LaYCo<sub>2</sub>Ni<sub>6</sub>B<sub>2</sub> (P6/mmm); r2SCAN; density: 7.89 g/cm³; energy above competing phases: 55 meV/atom; cohesive energy: 5.15 eV/atom; states at Fermi level: 0.68 per eV per atom
NaHg<sub>4</sub>SbTe<sub>3</sub> (I-4c2); r2SCAN+rVV10; density: 8.29 g/cm³; cohesive energy: 1.85 eV/atom; states at Fermi level: 0.033 per eV per atom